crystal, system, method, remark, "log10 of the rate of crossing the barrier in s⁻¹ (from the gas at 1 Torr, per free site, 100 °C)", "log10 of the rate of crossing the barrier in s⁻¹ (from the gas at 1 Torr, per free site, 200 °C)", "log10 of the rate of crossing the barrier in s⁻¹ (from the gas at 1 Torr, per free site, 300 °C)", "log10 of the rate of crossing the barrier in s⁻¹ (from the gas at 1 Torr, per free site, 400 °C)"
α-cristobalite SiO2(101) terminated by 4.9 non-geminal single silanol groups per nm², "reaction O-WCl4* + H2 → O-WHCl3* + HCl (co-reactant's ligand exchange; following O-H* + WCl5 → O-WCl4* + HCl; the grafted W is bonded to one O and one OH of the surface), A = 1.63 nm² per surface cell", transition-state theory on HSE06-D3(BJ)//r2SCAN+rVV10, r2SCAN+rVV10 missed its lab check on barriers, -7.0, -4.5, -2.9, -1.8